Calculated properties

gaseous Fe(allyl), name: (allyl)iron
functional: binary-encounter-Bethe (BEB) theory on G0W0 levels//ωB97X-D3(BJ)
remark: not checked against measurements; a ground state's spin is unsure
total electron-impact ionization cross section at 50 eV: 11.7 Å²
total electron-impact ionization cross section at 70 eV: 12.3 Å²
total electron-impact ionization cross section at 100 eV: 12.0 Å²
total electron-impact ionization cross section at 200 eV: 9.79 Å²
total electron-impact ionization cross section at 500 eV: 6.00 Å²
total electron-impact ionization cross section at 1000 eV: 3.72 Å²

gaseous Ni(Me-amd)2, name: bis(N,N'-dimethylacetamidinato)nickel
functional: binary-encounter-Bethe (BEB) theory on Hartree-Fock orbitals with an ωB97M-V threshold
remark: not checked against measurements; its ionization threshold is unsure
total electron-impact ionization cross section at 50 eV: 27.5 Å²
total electron-impact ionization cross section at 70 eV: 29.9 Å²
total electron-impact ionization cross section at 100 eV: 29.9 Å²
total electron-impact ionization cross section at 200 eV: 24.8 Å²
total electron-impact ionization cross section at 500 eV: 15.2 Å²
total electron-impact ionization cross section at 1000 eV: 9.41 Å²

gaseous InH, name: indium monohydride
functional: binary-encounter-Bethe (BEB) theory on G0W0 levels//ωB97X-D3(BJ)
remark: not checked against measurements
total electron-impact ionization cross section at 50 eV: 5.44 Å²
total electron-impact ionization cross section at 70 eV: 5.47 Å²
total electron-impact ionization cross section at 100 eV: 5.18 Å²
total electron-impact ionization cross section at 200 eV: 4.13 Å²
total electron-impact ionization cross section at 500 eV: 2.53 Å²
total electron-impact ionization cross section at 1000 eV: 1.58 Å²